First-principles data

LaF3(0001), top La atom (originally bonded to 9 F) carrying 1 THF, 1.33 nm² cell | r2SCAN+rVV10 | Bader charge of the La atom 2.39 e | total Bader charge of the ligands 0.05 e | outward displacement of the La atom 0.08 Å | length of the La atom's shortest bond to the surface 2.41 Å | number of the La atom's remaining bonds to the surface 9
hydroxylated α-cristobalite SiO$_2$(101) with 4.9 single silanols per nm², reaction O-Hf(C5H5)(OH)2* + H2O → O-Hf(OH)3* + CpH (co-reactant's ligand exchange; following O-H* + HfCp(NMe2)3 → O-Hf(C5H5)(NMe2)2* + HNMe2 and then O-Hf(C5H5)(NMe2)2* + H2O → O-Hf(C5H5)(NMe2)(OH)* + HNMe2 and then O-Hf(C5H5)(NMe2)(OH)* + H2O → O-Hf(C5H5)(OH)2* + HNMe2; the grafted Hf is bonded to one O of the surface), cell cross-section 1.63 nm² parallel to the surface | transition-state theory on rev-vdW-DF2//r2SCAN+rVV10 (remark: r2SCAN+rVV10 missed its lab check on barriers; a higher saddle may lie on the way) | log10 of the rate of crossing the barrier in s⁻¹ (from the gas at 1 Torr, per free site, 100 °C) -4.0 | log10 of the rate of crossing the barrier in s⁻¹ (from the gas at 1 Torr, per free site, 200 °C) -2.7 | log10 of the rate of crossing the barrier in s⁻¹ (from the gas at 1 Torr, per free site, 300 °C) -1.8 | log10 of the rate of crossing the barrier in s⁻¹ (from the gas at 1 Torr, per free site, 400 °C) -1.1 | log10 of the rate constant of crossing the barrier in s⁻¹ (from the adsorbed state, 100 °C) -1.8 | log10 of the rate constant of crossing the barrier in s⁻¹ (from the adsorbed state, 200 °C) 1.3
hydroxylated monoclinic ZrO$_2$(-111) with 4.5 bridging OH nm⁻², (ethylcyclopentadienyl)(pyrrolyl)ruthenium adsorbed, cell footprint 1.33 nm² | transition-state theory on optB88-vdW//r2SCAN+rVV10 (remark: not checked against measurements) | Arrhenius activation energy of molecular desorption (250 °C) 1.58 eV | log10 of the rate constant of molecular desorption in s⁻¹ (150 °C) -0.2 | log10 of the rate constant of molecular desorption in s⁻¹ (250 °C) 3.4 | log10 of the rate constant of molecular desorption in s⁻¹ (350 °C) 5.8 | log10 of the rate constant of molecular desorption in s⁻¹ (450 °C) 7.6
Cl-terminated Si(111) (one Cl per top-layer Si atom), C atom (in CH3; bonded to 3 H, and to Si of the surface) of reacted InMe3 (split into C2H6ClIn (with Cl from the slab, with no bond to the surface) and CH3 (on Si)), areal coverage of 0.87 per square nanometer | HSE06 ΔSCF on r2SCAN+rVV10 geometries (remark: not checked against measurements; other products may be lower) | core-level C 1s binding-energy shift (relative to C bonded to 3 H and In in gaseous InMe3) -0.52 eV